Computed values

When tetragonal ordered Sn$_{0.125}$Si$_{0.875}$ (I-42m) is calculated with the study of doping limits (r2SCAN+rVV10, against HSE06's band edges), the p-type doping limit above the valence-band top is -1.38 eV and the n-type doping limit below the conduction-band bottom is -1.07 eV.
We ran r²SCAN on tetragonal CoRh$_4$Cd$_2$SiB$_2$ (P4/mbm) and found that its shear modulus is 94 GPa and its Young's modulus is 247 GPa.
When SiCH2 (P3m1) is calculated with r²SCAN, the formation energy is -0.2 eV per atom.
We ran r²SCAN on orthorhombic Be$_2$GaPN$_4$ (Pmn2$_1$) and found that its density is 4.23 g/cm³, its energy above competing phases is -15 meV/atom and its cohesive energy is 5.18 eV/atom.
We ran r²SCAN on a hexagonal PaNi$_5$(21-31) slab (P6/mmm) and found that its surface energy is 2.2 J/m².
We ran HSE06 on rhombohedral GaAlO$_3$ (R32) and found that its volume is 9 Å³ per atom.
We ran r²SCAN on tetragonal RbSrAuTe (P4/mmm) (face: (0 0 1)) and found that its mean surface energy of the equilibrium shape is 0.20 J/m², its share of the equilibrium shape on its main form of face is 57 %, its flatness of the equilibrium shape is 1.52, its elongation of the equilibrium shape is 1, its formation energy of a 5 nm particle is -0.994 eV per atom and its share of the equilibrium shape on {001} is 43 %.
We ran r2SCAN+D4 on trigonal LiAg$_5$Br$_6$ (P3m1) and found that its net magnetic moment is 0.0 μB per atom.
We ran r2SCAN+rVV10 on a K2NiF4-type calcium orthogermanate(101) slab and found that its surface energy is 1.5 J/m².
We ran r2SCAN+D4 on YTe3 (Cmcm) and found that its volume is 30 Å³ per atom.
When hexagonal YCu$_2$ScTeSe$_3$ (P6$_3$mc) is calculated with HSE06, the theoretical band gap is 1.3 eV.
We ran r²SCAN on orthorhombic GdYAl$_2$O$_6$ (Pmn2$_1$) (remark: the magnetic order is undecided) and found that its net magnetic moment is 0.7 μB per atom.